Simulation summary

[dielectric-dependent PBE0] a-Zr0.8Si0.2O1.71N0.19 on top of GaN (remark: a learned potential made the glass): theoretical insulator gap = 5.186 eV
[dielectric-dependent PBE0] amorphous SmTaO4 on GaN (remark: a learned potential made the glass; 4f levels left out): theoretical insulator gap = 5.753 eV
[dielectric-dependent PBE0] amorphous Al1O1.09N0.27 on GaAs (remark: a learned potential made the glass; this method failed its lab check): theoretical insulator gap = 5.925 eV
[dielectric-dependent PBE0] a-Sc2O3 on top of SiGe3 (remark: a learned potential made the glass; this method failed its lab check): theoretical insulator gap = 5.777 eV
[dielectric-dependent PBE0] amorphous B0.7La0.3O1.5 on 4H-SiC (remark: a learned potential made the glass): theoretical insulator gap = 7.595 eV
[dielectric-dependent PBE0] a-Al0.8Ca0.2O1.4 on top of 1L WSe2 (remark: a learned potential made the glass; this method failed its lab check): theoretical insulator gap = 6.987 eV
[dielectric-dependent PBE0] a-Mg0.7Er0.3O1.15 on top of GaN (remark: a learned potential made the glass; 4f levels left out): theoretical insulator gap = 5.670 eV
[dielectric-dependent PBE0] a-Zr0.9Al0.1O1.95 on top of GaN (remark: a learned potential made the glass): theoretical insulator gap = 5.645 eV